Computed values

MgPb2S3SnTe in P-1 by PET-OMAD-S (machine-learned potential) (remark: doubtful: the cell and its end members may not have kept one structure) -> ΔE_mix vs. C2/m Pb2SnMgTe4 and C2/m Pb2SnMgS4 48.98 meV/atom